{"formula": "α-cristobalite SiO2(101) with a single-silanol surface concentration of 4.9 × 10¹⁴ cm⁻²", "case": "reaction Sn-O-H* + GaMe3 → Sn-O-GaMe2* + CH4 (next cycle's ligand exchange; following O-H* + SnCl4 → O-SnCl3* + HCl and then O-SnCl3* + H2O → O-SnCl2(OH)* + HCl and then O-SnCl2(OH)* + H2O → O-SnCl(OH)2* + HCl and then O-SnCl(OH)2* + H2O → O-Sn(OH)3* + HCl; the grafted Sn is bonded to one O and one OH of the surface), in-plane supercell area of 1.63 nm²", "xc": "transition-state theory on RPBE//r2SCAN+rVV10", "remark": "r2SCAN+rVV10 missed its lab check on barriers; the starting surface has a lower form", "log10 reaction rate (s⁻¹ per free site, from the gas, 1 Torr, 100 °C)": -6.8, "log10 reaction rate (s⁻¹ per free site, from the gas, 1 Torr, 200 °C)": -5.3, "log10 reaction rate (s⁻¹ per free site, from the gas, 1 Torr, 300 °C)": -4.3, "log10 reaction rate (s⁻¹ per free site, from the gas, 1 Torr, 400 °C)": -3.5}
{"formula": "Si(110), with one H on each top Si atom", "case": "etch step H2O2(g) → H2O (near the surface, with no covalent bond to it) + O (on the site's own Si and its neighbour H), with the surface's Si-H parted (the first reaction of H2O2 near the Si-Si back bond of (*Si)(*SiH)2SiH), 1.25 nm² cell", "xc": "transition-state theory on RPBE//r2SCAN+rVV10", "remark": "r2SCAN+rVV10 missed its lab check on barriers; another bond may react more easily", "log10 reaction rate (s⁻¹ per free site, from gas, 1 Torr, 25 °C)": -11.9, "log10 reaction rate (s⁻¹ per free site, from gas, 1 Torr, 250 °C)": -5.5, "log10 reaction rate (s⁻¹ per free site, from gas, 1 Torr, 600 °C)": -1.8}
{"formula": "β-Si3N4(0001) with 6.0 NH2 and 6.0 NH per nm²", "case": "etch step (*N)SiF3 + CHF3(g) → *N(CHF2) + SiF4(g) (CHF3 breaking the last Si-N back bond; once the site has reacted with 2 HF), 1.50 nm² cell", "xc": "transition-state theory on HSE06-D3(BJ)//r2SCAN+rVV10 with a CCSD(T) cluster correction", "remark": "r2SCAN+rVV10 missed its lab check on barriers", "log10 reaction rate (s⁻¹ per free site, from gas, 1 Torr, 25 °C)": -57.3, "log10 reaction rate (s⁻¹ per free site, from gas, 1 Torr, 250 °C)": -32.4, "log10 reaction rate (s⁻¹ per free site, from gas, 1 Torr, 600 °C)": -18.9, "log₁₀[k(25 °C)/s⁻¹] for reaction from the adsorbed complex": -51.4, "log₁₀[k(250 °C)/s⁻¹] for reaction from the adsorbed complex": -24.7, "log₁₀[k(600 °C)/s⁻¹] for reaction from the adsorbed complex": -10.4}
{"formula": "Ge(100)-(2×1) with 0.5 ML SH and 0.5 ML H, one of each per dimer, every SH on the same side of the dimer row", "case": "reaction S-H* + InMe3 → S-InMe2* + CH4 (first ligand exchange), A = 1.28 nm² per surface cell", "xc": "transition-state theory on r2SCAN+rVV10", "remark": "this method missed its lab check on barriers", "base-10 logarithm of the per-site rate (s⁻¹, per free site) of barrier crossing from the gas at 1 Torr and 100 °C": 1.1, "base-10 logarithm of the per-site rate (s⁻¹, per free site) of barrier crossing from the gas at 1 Torr and 200 °C": 0.7, "base-10 logarithm of the per-site rate (s⁻¹, per free site) of barrier crossing from the gas at 1 Torr and 300 °C": 0.5, "base-10 logarithm of the per-site rate (s⁻¹, per free site) of barrier crossing from the gas at 1 Torr and 400 °C": 0.4, "lg(k/s⁻¹), adsorbed state → TS, at 100 °C": 5.3, "lg(k/s⁻¹), adsorbed state → TS, at 200 °C": 6.8}